First-principles data

Hf3AsSe3 (space group P6_3/m)
functional: r2SCAN meta-GGA
spin polarization of the current (negative for minority spin): 0.0 %
lowest intraband plasma frequency over all polarization directions: 1.47 eV
largest plasma energy ħω_p along any direction: 2.64 eV
product of bulk resistivity and electron mean free path: 37.9 10⁻¹⁶ Ω m²
resistivity–mean free path product along the most favorable axis: 20.1 10⁻¹⁶ Ω m²
ρλ along the worst axis: 68.3 10⁻¹⁶ Ω m²